Calculated properties

| Compound | Symmetry | System | Method | Remark | ΔE_sub [eV] |
|---|---|---|---|---|---|
| CdHg2ZnTe4 | P-42m | In substituting for Zn, 1 in 4 | hybrid DFT (HSE06) | doubtful | 0.76 |